Simulation summary

According to MACE-MPA-0 (machine-learned potential), Bi substituting for Ga in V2GaC (P63/mmc) (1 in 8) has a substitution energy E_sub of 1.71 eV.
According to DFT (LDA), a substitutional In impurity at the Pd site (InPd) in L11 PdAg (R-3m, no. 166) (substituted fraction x = 1/16) (remark: doubtful: it includes the strain energy of another functional's geometry) has a substitution energy E_sub of -1.13 eV.